## HgMoO4 [C2/c], +2.4% uniaxial strain along [100], other dimensions held
r²SCAN results
E_strain: 5.931 meV atom⁻¹
uniaxial stress (tension positive): 5.639 GPa